DFT results

According to r2SCAN+rVV10, the fcc Al(100)/SiC(110) (F-43m) interface (remark: this method failed a lab check: work of separation) has an ideal work of separation of 2.52 J/m2. According to r2SCAN+rVV10, the Pb(111)/Mg-terminated cubic perovskite-type KMgF3(001) interface (remark: this method failed a lab check: a work of adhesion's change between two substrates) has an ideal work of separation of 0.320 J/m2, a work of adhesion Wad (at most 2γ_metal) of 0.323 J/m2 and a Young–Dupré contact angle of 108 deg. According to r2SCAN+rVV10, the β′-NbRu(110)/hexagonal WSe2(0001) interface (remark: this method failed a lab check: work of separation) has an ideal work of separation of 1.14 J/m2. At the r2SCAN+rVV10 level, the hexagonal MoTe2(0001)/rhombohedral AlF3(0001) interface shows an ideal work of separation of 0.169 J/m2, a minimum interfacial distance of 3.15 Å and an interfacial dipole energy of -0.142 eV. According to r2SCAN+rVV10, the body-centered tetragonal In(110)/cubic LaSe(100) interface has an ideal work of separation of 1.21 J/m2, a minimum interfacial distance of 3.39 Å and a contact potential of 1.80 eV. According to r2SCAN+rVV10, Cr(110) on YPO4(100) (zircon structure) (remark: this method failed a lab check: a work of adhesion's change between two substrates) has an ideal work of separation of 1.16 J/m2, a work of adhesion Wad (at most 2γ_metal) of 1.16 J/m2 and a Young–Dupré contact angle of 129 deg. At the r2SCAN+rVV10 level, the cubic LuPd(111)/orthorhombic CaCl2(010) interface (remark: this method failed a lab check: work of separation) shows an ideal work of separation of 0.707 J/m2. At the r2SCAN+rVV10 level, Pmn21 WTe2(001) on P-3m1 Mg3Nb6O11(0001) (remark: this method failed a lab check: work of separation) shows an ideal work of separation of 0.986 J/m2. According to r2SCAN+rVV10, the tetragonal Ti5Se4(110)/hexagonal TaB2(10-12) interface has an ideal work of separation of 1.87 J/m2, a minimum interfacial distance of 2.34 Å and a contact potential of -0.521 eV. At the r2SCAN+rVV10 level, P63/mcm Hf5Si3(10-11) on I41md NbP(101) shows an ideal work of separation of 3.54 J/m2, a minimum interfacial distance of 2.22 Å and a contact potential of -1.56 eV. At the r2SCAN+rVV10 level, Pnma SrSnO3(010) on F-43m GaAs(100), fit 2 shows an ideal work of separation of 1.52 J/m2, a minimum interfacial distance of 1.95 Å and an interfacial dipole energy of -0.309 eV. At the r2SCAN+rVV10 level, Ag(001) on BaO(110) (rock salt structure) (remark: this method failed a lab check: a work of adhesion's change between two substrates) shows an ideal work of separation of 0.920 J/m2, a work of adhesion Wad (at most 2γ_metal) of 0.924 J/m2 and a Young–Dupré contact angle of 107 deg. According to r2SCAN+rVV10, Pa-3 PdAs2(111) on R-3c Al2O3(0001) (remark: this method failed a lab check: work of separation) has an ideal work of separation of 0.887 J/m2. According to r2SCAN+rVV10, Ru(0001) on Ta-ended TaN(0001) (ε-TaN structure) has an ideal work of separation of 6.40 J/m2, a work of adhesion Wad (at most 2γ_metal) of 6.40 J/m2, a Young–Dupré contact angle of 13.3 deg and a metal–substrate distance of 1.94 Å. At the r2SCAN+rVV10 level, the cubic LaZn(100)/fcc Cu(100) interface, coincidence cell 3 shows an ideal work of separation of 3.06 J/m2, a minimum interfacial distance of 2.42 Å and a contact potential of -0.521 eV. At the r2SCAN+rVV10 level, the RuAl(110)/rock salt-type CaO(001) interface (remark: this method failed a lab check: a work of adhesion's change between two substrates) shows an ideal work of separation of 1.18 J/m2, a work of adhesion Wad (at most 2γ_metal) of 1.18 J/m2 and a Young–Dupré contact angle of 124 deg.